DFT results

A surface O atom (bonded to 3 La, and to Hf of the adsorbate; 0.4 Å above the adsorbate-free surface's top heavy atom) beside intact adsorbed HfCl4 on clean h-La2O3(0001) surface (θ = 0.83 nm⁻²) was studied in r²SCAN ΔSCF on r²SCAN+rVV10 geometries (remark: its lab check passed, but had no case like this; the substrate's O line converged slowly), where its initial-state contribution to the substrate-referenced oxygen 1s binding-energy shift equals 1.57 eV.
Within HSE06 on r²SCAN+rVV10 geometries, an unsupported (010) nanosheet comprising 6 cationic layers of orthorhombic Pca21-HfO2 (polar axis along c, clean surfaces) (remark: not checked against measurements; it may have no barrier to the lower form; only metastable) is found to have a surface energy (mean of both faces) of 1.93 J/m2, a relative energy ΔE referenced to monoclinic P21/c bulk of 600.4 meV per cation and an absolute vacuum-level difference between the two surfaces of 0.00 eV.
Within HSE06 (relaxed in HSE06), F interstitial in an amorphous Ga-Zn mixed oxide (Ga:Zn = 5:1 by moles of metal) (mean over sites, EF = Ec, versus ½F2) (remark: a learned potential made the glass; not checked against measurements) is found to have an E_form, charge state -1 of -3.64 eV.
Al on In's site next to N on O's site in bixbyite In2O3 (space group Ia-3) (charge 0, spin 1/2, on the In site with 6 O at a mean 2.18 Å, about C1 symmetry, nucleus: O with 4 In at 2.16 to 2.24 Å, 2.97 Å from the atom with the most spin) was studied in r²SCAN on HSE06 geometries, where its eQV_zz/h at the ¹⁷O nucleus equals 2.08 MHz and its spin-up minus spin-down electron count in the atom's Voronoi cell equals 0.024 electrons.
A Zn atom (bonded to 4 O at 1.93 to 2.02 Å) in amorphous oxide with a metal composition of In:Ga:Zn = 1:1:4 (defect-free, melt-quenched sample 6) was studied in r2SCAN (remark: such values missed their lab check; a learned potential made the glass), where its ⁶⁷Zn NQCC (C_Q) equals 11.8 MHz and its quadrupole asymmetry parameter η equals 0.77.
An O atom (bonded to 2 In and 1 Ga at 1.84 to 2.13 Å) in amorphous InGaO_x (In/Ga = 2/1) (defect-free, melt-quenched sample 3) was studied in HSE06 on r²SCAN geometries (remark: such values missed their lab check; a learned potential made the glass), where its ¹⁷O quadrupole coupling constant (C_Q) equals 3.14 MHz.
A nearest-neighbor Al(Ga)–Zr(Ga) pair in beta-Ga2O3 (net charge +1, at the Ga lattice position having 6 O atoms 1.94 to 2.07 Å away) was studied in r2SCAN (remark: such values missed their lab check), where its initial-state O 1s core-level shift ΔEB with respect to the perfect crystal for the atom at 1.2 Å from the defect centre equals 0.58 eV, its initial-state O 1s core-level shift ΔEB with respect to the perfect crystal for the atom at 1.4 Å from the defect centre equals 0.35 eV, its initial-state O 1s core-level shift ΔEB with respect to the perfect crystal for the atom at 2.4 Å from the defect centre equals 0.24 eV, its initial-state O 1s core-level shift ΔEB with respect to the perfect crystal for the atom at 2.5 Å from the defect centre equals 0.23 eV, its oxygen 1s initial-state core-level shift (CLS) in binding energy with respect to the pristine crystal, for the one atom with the lower value among 2 inequivalent types 2.6 Å from the center of the defect equals 0.38 eV and its O 1s BE shift vs. defect-free bulk in the initial-state approximation (single atom 2.6 Å from the defect centre, higher-valued of 2 environments at this distance) equals 0.61 eV.
The band of the skeletal bend at C bonded to O and Ru (mixed with the skeletal bend at Ru bonded to six C and O; the lower in wavenumber of 2 such; one mode per cell) at the reacting site after the step Ru(chd)(CO)3 → Ru(chd)(CO)2* + CO (chd = 1,3-cyclohexadiene) on hydroxylated α-Al2O3(0001), with 15.3 bridging OH per nm² (1.4 nm² cell) was studied in PBEsol (remark: such values missed their lab check in r2SCAN+rVV10; the product may have lower forms; less sure, as it couples to atoms that were held), where its ω_harm equals 428 cm^-1.